- Zr2SeS3 in Pmn21: HSE06 with spin–orbit coupling thermopower S (undoped, T = 900 K) 6 μV/K
- triclinic CsAuI₄O₁₂ in P1̄: r²SCAN EFG tensor eigenvalue V_zz for Au -3.94 ×10²¹ V/m², quadrupole asymmetry parameter for gold 0.63
- tetragonal Zr₄CoGe in P4/mcc: r2SCAN with spin–orbit coupling Co orbital moment for magnetization along the c axis 0.033 μ_B
- trigonal antimony tritelluride in P3̄m1, Sb-121 Mossbauer data: r2SCAN+rVV10 signed quadrupole coupling constant (QCC) of Sb -0.20 mm/s, EFG tensor eigenvalue V_zz for Sb 0.45 ×10²¹ V/m², quadrupole asymmetry parameter for antimony 0.00